Simulation summary

formula  symmetry  system  functional  remark  result
AuLa2Sb4  P-4m2  Sn on the Sb site (Sn_Sb) (site 2 of 3), 12.5% Sn  MVS  doubtful  DOS within ~0.4 eV of E_F 0.415 states/eV per atom
Sn6Au3Pd  P21/c  -  DFT (PBEsol)  -  unit-cell parameter a 7.210 Å; b-axis length 6.489 Å; unit-cell edge length c 11.85 Å; volumetric mass density 10.40 g/cm3; avg. NN distance r_NN 2.716 Å; β (conventional cell) 125.7 °